1. amorphous phase of AlN, reaction Al-N + H2 → Al-H + H-N of one molecule with one Al-N bond, at one 2.09 Å bond picked for a low transition state, with the attacked Al bonded to 4 N, and the leaving N to 4 Al at angles of 107°, 107° and 130° to the bond, in the product: r2SCAN+rVV10 (remark: a learned potential made the glass; other bonds change too; the molecule falls apart with no barrier) separation between the Al under attack and the departing N 3.32 Å, internuclear distance r between the target aluminum and the molecule's hydrogen atom that attacks it 1.65 Å, distance between the attacking H of the molecule and the transferred H 1.57 Å, N···H distance (leaving atom to transferred atom) 1.04 Å
2. amorphous phase of Al₃O₃N, reaction Al-N + H2O → Al-OH + H-N of one molecule with one Al-N bond, at one 1.87 Å bond picked for a low transition state, with the attacked Al bonded to 3 O and 1 N, and the leaving N to 4 Al at angles of 87°, 116° and 129° to the bond, with the molecule beside it, before it reacts: r2SCAN+rVV10 (remark: a learned potential made the glass; other bonds change too) separation between the Al under attack and the departing N 1.89 Å, d(Al–O) between the attacked atom and the O from the molecule 2.64 Å, separation between the incoming molecule's O and the transferred H 1.04 Å, N···H distance (leaving atom to transferred atom) 3.61 Å